Simulation summary

[HSE06 hybrid DFT] L12 Fe3Ge: magnetic moment = 2.02 μ_B/atom [experiment: saturation moment per atom = 1.65 μB (cubic L1_2 (ε1), 0 K)]
[r2SCAN+rVV10] HgMnO3 (#148), neutral antisite Mn on the Hg sublattice (Mn_{Hg}), 30-atom cell: net spin magnetization integrated over the cell = 5 μ_B, largest atomic spin magnetic moment = 4.218 μ_B
[DFT (PBEsol)] AgZn2GaO4 (#121), neutral antisite Ga on the Ag sublattice (Ga_{Ag}), 32-atom cell: near-Fermi-level density of states (DOS, window half-width ≈ 0.4 eV) = 0.060 states/eV per atom
[HSE06 hybrid DFT] Sn4Ge2S3Te3 (Pm), As substituting for Te (next to 6 Sn), 1 in 6 (remark: doubtful: it includes the strain energy of another functional's geometry): substitutional energy = 0.56 eV
[DFT (PBEsol)] Ba2GeSe4 (#11), Fe at the Ge position (Fe_{Ge}), 1 in 4: substitutional energy = 0.87 eV
[HISS] Sn2Ge3 (C2/m), Si substituting for Ge (site 2 of 3), 1 in 18: near-Fermi-level density of states (DOS, window half-width ≈ 0.4 eV) = 0.037 states/eV per atom
[BEEF-vdW] IrBi3O7 (Cmcm), Cl substituting for O (site 2 of 4), 1 in 28: substitutional energy = 1.62 eV
[r2SCAN meta-GGA] Pb2SnSSe2 (#44): ΔH_f = -0.58 eV atom⁻¹
[r2SCAN meta-GGA] Ti4Nb3MoFe4 (#10): mean bond length at the Mo site for 6-fold coordination = 2.527 Å, mean bond length at the Nb site for 6-fold coordination = 2.549 Å
[r2SCAN meta-GGA] CdIn2SnAs3P (Cm): ΔH_f = -0.29 eV atom⁻¹
[r2SCAN meta-GGA] ordered Ga0.5Al0.5P0.5Sb0.5 (#8), (010) surface plane, 4.1 Å film: surface energy γ = 0.50 J/m²
[DFT (PBEsol)] YRhPtSi2 (#67), Ca at the Y position (Ca_{Y}), 1 in 6: near-Fermi-level density of states (DOS, window half-width ≈ 0.4 eV) = 0.349 states/eV per atom
[BEEF-vdW] CrCo2Ga (Fm-3m), Ge substituting for Ga, 1 in 8: substitutional energy = -0.13 eV
[HSE06 hybrid DFT] cadmium carbodiimide (#12): lattice parameter along the a axis = 6.196 Å, lattice parameter b = 3.578 Å, unit-cell edge length c = 5.266 Å, mass per unit volume = 4.715 g/cm³, average nearest-neighbor distance = 1.516 Å, mean bond length at the Cd site for 6-fold coordination = 2.387 Å
[BLYP] V3Ni2 (#139), (110) surface plane, 5.3 Å film: computed bandgap = 0.00 eV
[LDA+U] VH4O2ICl (Cm) (remark: not the ground state): magnetic moment = 0.33 μ_B/atom
[DFT (PBEsol)] CoPdNi14 (#38), neutral Ni vacancy (V_{Ni}) (site 3 of 7), 48-atom cell (remark: doubtful): net spin magnetization integrated over the cell = 32.43 μ_B
[MACE-MPA-0 (machine-learned potential)] Ni5Pd3B4 (#8): isotropic shear modulus μ (Hill approximation) = 61.59 GPa, E_VRH = 166.4 GPa, frequency of the highest optical mode at Γ in the computed cell = 507.1 cm^-1, Hill-averaged Poisson ratio = 0.351, polycrystalline longitudinal sound velocity = 5.612 km s⁻¹, S-wave velocity of the polycrystalline material = 2.689 km s⁻¹
[HSE06 hybrid DFT] W2MoCo3 (#25), (110) surface plane, 6.4 Å film: computed bandgap = 0.00 eV
[HISS] TiPd (#123), (110) surface plane, 9.9 Å film (remark: doubtful: it includes the strain energy of another functional's geometry): surface energy γ = 1.93 J/m²
[HSE12s] AgIn, film with its surfaces parallel to the (100) planes, about 13 Å thick (on the ordered crystal's own axes), with Al for the outermost In: WF = 4.30 eV
[HSE06 hybrid DFT] CoNiCu6 (P3m1), (11-20) surface, 6.2 Å film: near-Fermi-level density of states (DOS, window half-width ≈ 0.2 eV) = 0.224 states/eV per atom, spin polarization around the Fermi energy = 0.21 %, largest atomic spin magnetic moment = 2.060 μ_B
[r2SCAN+SOC] HfCu4Zn4 (#139), (110) surface plane, 11.9 Å film: near-Fermi-level density of states (DOS, window half-width ≈ 0.2 eV) = 0.430 states/eV per atom
[r2SCAN meta-GGA] Ag2SiAs2 (#122), (110) surface plane, 12.0 Å film: electron affinity = 4.02 eV